Simulation summary

A freestanding 0.68 nm thick membrane with (11-20) surface orientation, made of ruthenium (P6_3/mmc) (5 atomic layers, with 5 Cl atoms/nm² adsorbed in an ordered layer on the top face) was studied in r2SCAN (remark: not checked against measurements; magnetic here, unlike the bulk, perhaps spuriously), where its adsorption energy per Cl atom (against ½ Cl2, negative if bound, without zero-point energy) equals -2.63 eV.